First-principles data

Formula  Symmetry  Case  measured  Method  Remark  Result
N2TiZr2  C2/m  -  -  PBEsol  -  lowest optical phonon at the zone centre (negative if imaginary) 171.3 cm⁻¹
Co3FePt  P2_1/m  -  -  PBEsol+SOC  -  magnetic moment 1.6 μB per atom
In3Ni2  P-3m1  Ir substituting for In (6-fold site), 1 in 18  -  HISS  -  density of states within about 0.4 eV of the Fermi level 0.302 states/eV per atom
AgInSe2  R-3m  Cd substituting for In, 1 in 7  -  MACE-MPA-0 (machine-learned potential)  -  substitution energy 0.4 eV
In2Ga2BAs5  I-4m2  P substituting for As (next to 4 Ga), 1 in 25  -  HSE06  -  computed widest gap near the Fermi level 0.632 eV; computed gap between filled and empty levels 0.632 eV
Pd2In3  P-3m1  Ti substituting for In (6-fold site), 1 in 18  -  r2SCAN  -  lattice constant a 4.541 Å; lattice constant c 5.552 Å; mean distance from the doped site to its 6 nearest neighbours 2.672 Å; change in volume per atom -0.674 %
ordered Sn0.25Si0.25Ge0.5Se2  C2  -  -  GLLB-SC  -  hole mass (harmonic mean over directions) 0.670 m_e
CoNi12Rh3  P4/mmm  Pt substituting for Ni (site 2 of 5), 8.33% Pt  -  PBEsol  -  density of states within about 0.4 eV of the Fermi level 1.552 states/eV per atom; spin polarisation near the Fermi level -39.40 %; net spin moment of the cell 10.91 μB; largest spin moment on one atom 1.834 μB
InTi8  I4/mmm  -  -  PBEsol  -  density of states within about 0.4 eV of the Fermi level 1.304 states/eV per atom
Au3In4Sn2  I-4m2  neutral Au-site vacancy (next to 4 In and 4 Sn), 45-atom cell  -  HISS  -  density of states within about 0.4 eV of the Fermi level 0.310 states/eV per atom
Co3V  Pm-3m  Pt substituting for Co, 1 in 24  -  MACE-MPA-0 (machine-learned potential)  -  substitution energy -0.3 eV
Ti3Rh  Cmcm  -  -  PET-OMAD-S (machine-learned potential)  -  lowest optical phonon at the zone centre (negative if imaginary) 105.9 cm⁻¹
AgLaPb  P6_3mc  -  -  r2SCAN+SOC  doubtful: it includes the strain energy of another functional's geometry  formation energy -0.6 eV per atom
Ir4CoAl5  P4/mmm  (110) surface, 4.2 Å film  -  r2SCAN  -  surface energy 2.3 J/m²
ordered Hf1.5Zr0.5CN  C2/m  neutral C-site vacancy, 32-atom cell, from the pure elements  -  r2SCAN  -  formation energy 2.1 eV
C2InSZr4  P-6m2  (11-20) surface, 5.0 Å film  -  WC  -  work function 3.2 eV
Na4Se4Sn  P-42_1c  (001) surface, 7.3 Å film  -  PBEsol  -  electron affinity 3.9 eV
F6RaSn  R-3  -  -  TASK  -  electron effective mass 0.79 electron masses
InGa4As5  Cm  (010) surface, 8.1 Å film  Ga0.8In0.2As (alloy, F-43m): band gap 1.13 eV (film, 300 K, direct; epitaxial single crystal on (100) GaAs, n = 1e17-1e18 cm-3, electroreflectance)  HSE06  -  computed smallest direct gap 1.841 eV
Hf2PtS8Ti  P2/m  -  -  rev-vdW-DF2  -  formation energy -1.3 eV per atom
Ge4Ti3Zr2  P2_1/c  (010) surface, 6.9 Å film  -  HSE06  -  work function 3.2 eV
Ta2NiAl3  R-3m  Si substituting for Al, 1 in 12  -  PBEsol  -  density of states within about 0.4 eV of the Fermi level 0.492 states/eV per atom
BaClN3  P2_1/m  P substituting for N (3-fold site), 1 in 18  -  PBEsol  doubtful: it relaxed to a cell whose proportions differ from the given one's by over 8%  substitution energy 1.1 eV
Al4CoNi5Ta2  I4/mmm  -  -  MACE-MPA-0 (machine-learned potential)  -  transverse speed of sound in a polycrystal 2.965 km/s; elastic Debye temperature 423.3 K
Pt5WZn4  P4/mmm  (101) surface, 11.0 Å film  -  HSE03  -  computed band gap 0.0 eV
CoPSc  P31m  -  -  PBEsol+SOC  doubtful: the result may owe much to the strain of another method's geometry  largest spin moment on one atom 0.567 μB
Pd5Se2  C2/c  -  -  r2SCAN+SOC  doubtful: it includes the strain energy of another functional's geometry  formation energy -0.2 eV per atom
Pt3Se5Te5V2  P1  neutral Te self-interstitial, 30-atom cell, from the pure elements  -  r2SCAN+D3(BJ)  -  formation energy 2.9 eV
INU  P4/nmm  -  -  MS1  -  largest spin moment on one atom 1.987 μB
InSb2Te4  R-3m  two-dimensional (2D) nanosheet, 1 layer  -  LDA  doubtful  cleavage energy 0.5 J/m²
NiSiV  Pnma  -  -  rev-vdW-DF2  -  density of states within about 0.4 eV of the Fermi level 0.797 states/eV per atom
Mg3Y2Cu  R-3m  Ag substituting for Cu, 1 in 4  -  WC  -  density of states within about 0.4 eV of the Fermi level 0.965 states/eV per atom